First-principles data

formula  functional  remark  result
glassy Zr-B-Nb (25 at.% B and 22 at.% Nb, balance Zr)  r²SCAN  a learned potential made the glass  density ρ 6.642 g/cm3; mean coordination number 11.7; average bond length d_avg 2.916 Å; per-atom formation energy -0.124 eV/atom
amorphous Si84Mg16 oxynitride with 30% N  r2SCAN+rVV10  a learned potential made the glass  density ρ 2.697 g/cm3; E-modulus 125 GPa; avg. CN of cations 4.11; average bond length d_avg 1.743 Å; per-atom formation energy -2.33 eV/atom
glassy Co-P-Nb (18 at.% P and 8 at.% Nb, balance Co)  r²SCAN  a learned potential made the glass  density ρ 8.244 g/cm3; mean coordination number 12.1; average bond length d_avg 2.525 Å; per-atom formation energy -0.136 eV/atom
ZrAlON glass (32.9 at.% Zr, 3.7 at.% Al, 47.6 at.% O and 15.9 at.% N)  r2SCAN+rVV10  a learned potential made the glass  density ρ 5.392 g/cm3; E-modulus 151 GPa; avg. CN of cations 6.05; average bond length d_avg 2.128 Å; per-atom formation energy -3.08 eV/atom
aluminum silicon oxide glass (Al₀.₈Si₀.₂O₁.₆)  r2SCAN+rVV10  a learned potential made the glass  density ρ 3.019 g/cm3; E-modulus 130 GPa; avg. CN of cations 4.46; average bond length d_avg 1.779 Å; per-atom formation energy -3.15 eV/atom
Se-Si-Ge glass (34 at.% Si and 26 at.% Ge, balance Se)  r2SCAN+rVV10  a learned potential made the glass  density ρ 3.953 g/cm3; E-modulus 45.2 GPa; mean coordination number 3.20; average bond length d_avg 2.389 Å; per-atom formation energy -0.106 eV/atom
Ge-Se-As glass (31 at.% Se and 19 at.% As, balance Ge)  r2SCAN+rVV10  a learned potential made the glass  density ρ 4.940 g/cm3; E-modulus 42.8 GPa; mean coordination number 3.22; average bond length d_avg 2.473 Å; per-atom formation energy -0.0248 eV/atom
hafnium aluminum oxide glass (Hf₀.₉₁Al₀.₀₉O₁.₉₅₅)  r2SCAN+rVV10  a learned potential made the glass  density ρ 8.884 g/cm3; E-modulus 141 GPa; avg. CN of cations 6.13; average bond length d_avg 2.079 Å; per-atom formation energy -3.68 eV/atom